formula & space group & method & remark & energy of mixing ΔE_mix (reference states: NbPtS2Se2 and NbPtS2Te2, both in space group Cm) [meV/atom] \\
\hline
Pt2Nb2S4Te3Se & P1, no. 1 & GAM & doubtful: it includes the strain energy of another functional's geometry & -4.277 \\